DFT results

According to r2SCAN+rVV10, 3/4-ML F-covered GaN(0001) (ML = one F per top Ga) after uptake of 5.7 HF per nm² (1.05 nm² slab cell) (remark: a rebuilt layer, which a real surface needn't reach; from a provisional projection; the polar slab has an unscreened field) has an average ICOHP of intact back bonds to F and N before modification, for surface Ga that bonds to 1 added F of -5.33 eV and a modified-surface average ICOHP of uncleaved back bonds to fluorine and nitrogen, for surface gallium bound to 1 of the introduced fluorine atoms of -5.16 eV.